Simulation summary

Q: What does LDA give for anatase TiO2 (+4.5% shear strain between [100] and [001])?
A: The strain energy Es is 3.285 meV atom⁻¹ and the τ is 2.127 GPa.

Q: What does PBE give for Ca3AsSb (Pmm2) (+1% biaxial strain in the (001) plane)?
A: The strain energy Es is 1.322 meV atom⁻¹ and the average in-plane stress (tensile positive) is 0.607 GPa.

Q: What does modified Tersoff (force field) give for hexagonal diamond Si (+2.4% uniaxial strain along [1-100])?
A: The strain energy Es is 6.210 meV atom⁻¹ and the uniaxial stress (+ tensile, − compressive) is 4.103 GPa.

Q: What does PBEsol+D3(BJ) give for Zn2SSe (P3m1) (+3% uniaxial strain along [11-20])?
A: The strain energy Es is 3.852 meV atom⁻¹ and the uniaxial stress (+ tensile, − compressive) is 1.986 GPa.

Q: What does SevenNet-0 (machine-learned potential) give for Li2TaNbO6 (R-3) (-3.6% uniaxial strain along [0001])?
A: The strain energy Es is 7.840 meV atom⁻¹ and the uniaxial stress (+ tensile, − compressive) is -6.158 GPa.

Q: What does PBE+D3(BJ) give for WS2 (tungsten sulfide) (P63/mmc) (+1.2% biaxial strain in the (0001) plane)?
A: The strain energy Es is 4.455 meV atom⁻¹ and the average in-plane stress (tensile positive) is 3.479 GPa.

Q: What does PBEsol give for InAlO3 (indium aluminum oxide) (R32) (+2% biaxial strain in the (10-10) plane, other dimensions held)?
A: The strain energy Es is 10.21 meV atom⁻¹ and the average in-plane stress (tensile positive) is 8.024 GPa.

Task: estimate the Stillinger-Weber (force field) result for Cd3HgTe4 (Cm) (-0.5% biaxial strain in the (010) plane).
Answer: strain energy Es 0.407 meV atom⁻¹ and average in-plane stress (tensile positive) -0.378 GPa